Task: estimate the r2SCAN result for ZnPtSn (space group F-43m).
Answer: c44 29.95 GPa, Poisson's ratio (Hill) 0.405, longitudinal wave velocity of the polycrystalline aggregate 3.788 km s⁻¹, v_t (polycrystal) 1.517 km s⁻¹ and Debye temperature Θ_D from the average sound velocity 189.9 K

Task: estimate the r2SCAN-L result for SrCaNi₈Sn₄ (space group I422).
Answer: DOS within ~0.4 eV of E_F 0.743 states/eV per atom

Task: estimate the MACE-MPA-0 (machine-learned potential) result for Sr₃Al₂O₆ (tristrontium aluminate) (space group R3̄c) (remark: without LO-TO splitting).
Answer: highest-frequency Γ mode without LO–TO splitting 860 cm^-1

Task: estimate the r2SCAN result for La2Ni2SnSiAs2 (space group P4mm) (+0.5% biaxial strain in the (001) plane).
Answer: (001) out-of-plane strain -0.454 %